Computed values

Calculations on Ga2Mg5 in Ibam with phonons alone in r²SCAN, at 300 K yield a conduction-electron mean free path at room temperature calculated with r2SCAN plus any correction for spin-orbit interaction of 10.0 nm and a phonon-limited electrical resistivity at room temperature (r2SCAN, including any spin-orbit correction) of 16.66 micro-ohm cm.

With the Boltzmann equation for a metal (on r²SCAN's electron-phonon coupling, with PBEsol's spin-orbit correction), we obtain for rocksalt SnAs in Fm-3m a conduction-electron mean free path at room temperature calculated with r2SCAN plus any correction for spin-orbit interaction of 10.1 nm, a resistivity due to electron-phonon scattering at room temperature of 9.64 micro-ohm cm, a 300 K resistivity of 8-nm-wide square nanowires from r2SCAN, corrected for spin-orbit interaction where applicable of 16.1 micro-ohm cm, a τ_Drude (300 K, r2SCAN, SOC-corrected where applicable) of 6.6 fs, a r2SCAN electrical resistivity anisotropy ratio (max/min, including any SOC correction) of 1.00 and a phonon-limited resistivity at room temperature along the most conductive direction (r2SCAN, with any spin-orbit correction) of 9.64 micro-ohm cm. Experiment gives it a resistivity of 50 μΩ cm (298 K).

With phonons alone in r²SCAN, at 300 K, we obtain for TiO in P-62m a conduction-electron mean free path at room temperature calculated with r2SCAN plus any correction for spin-orbit interaction of 24.2 nm and a phonon-limited electrical resistivity at room temperature (r2SCAN, including any spin-orbit correction) of 24.90 micro-ohm cm.

With phonons alone in r²SCAN, at 300 K, we obtain for Zr4BN3 in Pm-3m a conduction-electron mean free path at room temperature calculated with r2SCAN plus any correction for spin-orbit interaction of 6.2 nm and a resistivity due to electron-phonon scattering at room temperature of 23.18 micro-ohm cm.

Calculations on Pd9HfLa2 in P4/mmm with the Boltzmann equation for a metal (on r²SCAN's electron-phonon coupling, with PBEsol's spin-orbit correction) yield a conduction-electron mean free path at room temperature calculated with r2SCAN plus any correction for spin-orbit interaction of 23.4 nm, a phonon-limited electrical resistivity at room temperature (r2SCAN, including any spin-orbit correction) of 10.96 micro-ohm cm, a 300 K resistivity of 8-nm-wide square nanowires from r2SCAN, corrected for spin-orbit interaction where applicable of 20.2 micro-ohm cm, a τ_Drude (300 K, r2SCAN, SOC-corrected where applicable) of 30.9 fs, a ratio of the resistivity along the least conductive direction to that along the most conductive of 1.02 and a smallest principal value of the phonon-limited resistivity tensor at room temperature of 10.80 micro-ohm cm.

Calculations on HfY3N4 in Cmmm with the Boltzmann equation for a metal (on r²SCAN's electron-phonon coupling, with PBEsol's spin-orbit correction) yield a conduction-electron mean free path at room temperature calculated with r2SCAN plus any correction for spin-orbit interaction of 12.8 nm, a resistivity due to electron-phonon scattering at room temperature of 15.52 micro-ohm cm, a 300 K resistivity of 8-nm-wide square nanowires from r2SCAN, corrected for spin-orbit interaction where applicable of 33.3 micro-ohm cm, a τ_Drude (300 K, r2SCAN, SOC-corrected where applicable) of 13.1 fs, a r2SCAN electrical resistivity anisotropy ratio (max/min, including any SOC correction) of 1.03 and a phonon-limited resistivity at room temperature along the most conductive direction (r2SCAN, with any spin-orbit correction) of 15.35 micro-ohm cm.

With phonons alone in r²SCAN, at 300 K, we obtain for hcp Ru in P63/mmc a conduction-electron mean free path at room temperature calculated with r2SCAN plus any correction for spin-orbit interaction of 8.7 nm and a resistivity due to electron-phonon scattering at room temperature of 6.44 micro-ohm cm. Experimentally, it has a resistivity of 7.1 μΩ cm (273 K).

With phonons alone in r²SCAN, at 300 K, we obtain for Al2Nb in Pnma a conduction-electron mean free path at room temperature calculated with r2SCAN plus any correction for spin-orbit interaction of 7.7 nm and a resistivity due to electron-phonon scattering at room temperature of 26.74 micro-ohm cm.